formula; system; functional; remark; result
gaseous Ru(EtCp)Et⁺; doublet, cation of: ethyl(ethylcyclopentadienyl)ruthenium; ωB97X-D3(BJ); -; zero-point energy EZP 5.639 eV
gaseous CoBr(CO)3⁻; doublet, anion of: bromotricarbonylcobalt; ωB97X-D3(BJ); -; "zero-point energy EZP 0.653 eV; smallest harmonic wavenumber 43 1/cm; highest ν_harm 2111 1/cm"
gaseous CH2SiMe3⁻; singlet, anion of: trimethylsilylmethyl radical; ωB97X-D3(BJ); -; zero-point energy EZP 3.600 eV
gaseous TiF(OH)3; name: fluorotrihydroxotitanium; ωB97X-D3(BJ); -; "zero-point energy EZP 1.115 eV; smallest harmonic wavenumber 172 1/cm; highest ν_harm 3942 1/cm"
gaseous NiOBr⁺; triplet, rearranged, cation of: bromooxonickel; ωB97X-D3(BJ); -; zero-point energy EZP 0.071 eV
gaseous SeH(SH)⁻; doublet, anion of: hydrido(sulfanyl)selenium; ωB97X-D3(BJ); -; zero-point energy EZP 0.398 eV
gaseous Ga(SiH3)3; name: tris(silyl)gallium; ωB97X-D3(BJ); -; zero-point energy EZP 2.019 eV
gaseous SiCl2(OSiH3)⁺; singlet, cation of: dichloro(siloxo)silicon; ωB97X-D3(BJ); -; "zero-point energy EZP 0.946 eV; highest ν_harm 2341 1/cm"
gaseous Mo(iPrCp)2H2; name: dihydridobis(isopropylcyclopentadienyl)molybdenum; ωB97X-D3(BJ); -; zero-point energy EZP 9.747 eV
gaseous GaH3(NH3)⁻; doublet, in loosely held pieces, anion of: amminetrihydridogallium; ωB97X-D3(BJ); the ion is at best metastable; "zero-point energy EZP 1.446 eV; smallest harmonic wavenumber 76 1/cm; highest ν_harm 3591 1/cm"
gaseous NbCl⁺; quartet, cation of: niobium monochloride; ωB97X-D3(BJ); -; "zero-point energy EZP 0.029 eV; harmonic vibrational frequency 467 1/cm"
gaseous CuCl(OH2); name: aquachlorocopper; ωB97X-D3(BJ); -; "zero-point energy EZP 0.703 eV; smallest harmonic wavenumber 106 1/cm; highest ν_harm 3916 1/cm"